DFT results

ωB97M-V//r2SCAN+rVV10 predicts that the etch reaction AlF3(s) + 2 NMe3(g) → AlF3(NMe3)2(g) of bulk AlF3 in R-3c (remark: only r2SCAN+rVV10 has a lab check's verdict) has an energy of the overall reaction per atom removed of 0.14 eV.

ωB97M-V//r2SCAN+rVV10 predicts that the reaction Al* + 3 HCl(g) + TMEDA(g) → Al vacancy holding 3 H + AlCl3(TMEDA)(g) (TMEDA = tetramethylethylenediamine) at a top Al atom (originally bonded to 3 O) on bare amorphous Al2O3 (1.11 nm² cell) (remark: not checked against measurements; one patch of a glass that a learned potential made) has an energy of the overall reaction per atom removed of -3.91 eV.

rev-vdW-DF2//r2SCAN+rVV10 gives the etch reaction ZrF4(s) + 2 CH4(g) → ZrF2(CH3)2(g) + 2 HF(g) of bulk crystalline ZrF4 in C2/c (remark: only r2SCAN+rVV10 has a lab check's verdict) an energy of the overall reaction per atom removed of 6.66 eV.